DFT results

Compound  Case  Functional  Remark  Result
freestanding HfO2 membrane with (001) faces and 6 cation layers, derived from the tetragonal P42/nmc polymorph  3.6 × 3.6 × 5.2 Å cell setting, -3% equibiaxial strain, adsorbate-free  r²SCAN+rVV10  not checked against measurements  specific surface energy (mean of both faces, relative to the equally strained crystal) 1.7 J m⁻²; E_rel (ref. bulk m-phase, P21/c, at zero strain) 670.0 meV per cation; energy of the corresponding bulk at the same strain with respect to unstrained monoclinic (P21/c) bulk 251.5 meV per cation; abs(E_vac(top face) − E_vac(bottom face)) 0.00 eV
freestanding (111)-oriented ZrO2 thin film 5 cation layers thick, cut from the ferroelectric orthorhombic Pca2_1 phase  polar axis c, in-plane lattice relaxed, with areas as cut, with 1 × (OH⁻ added on the positive face and H⁺ added on the negative face) per 46 Å² cell  r²SCAN on r²SCAN+rVV10 geometries  not checked against measurements  specific surface energy (mean of both faces, relative to the crystal and free H2O at 0 K) 0.9 J m⁻²; ΔE vs. bulk m-phase (P21/c) and free H2O at 0 K 311.2 meV per cation; polymorph energy of the bulk from which the slab was cut, measured from the monoclinic (P21/c) bulk 50.0 meV per cation; H2O adsorption energy per pair of charges placed on the faces, relative to the clean slab (negative if exothermic) -2.367 eV